Computed values

Task: estimate the DFT (r2SCAN) result for TaSTe (F-43m) (remark: doubtful: the cell is unstable against strain in DFT).
Answer: elastic constant C11 14.09 GPa, elastic constant C12 68.44 GPa and elastic constant C44 -13.96 GPa